Calculated properties

SiO<sub>2</sub>(101) (α-cristobalite, 4.9 F nm⁻²), surface O atom (bonded to 2 Si; 1.4 Å below the surface's top heavy atom; one of 4 alike) / r2SCAN on r2SCAN+rVV10 geometries / Bader charge of O (ground state) -1.60 e / Bader charge of O (with the core hole, counting its charge) -0.88 e
α-Al2O3 in R-3c, interstitial O next to interstitial O, charge -2, atom: O with 1 O at 1.42 Å and 2 Al at 1.81 Å, part of the defect / r2SCAN / Bader charge of O (ground state) -0.92 e / change in the Bader charge of O (from the perfect crystal) 0.75 e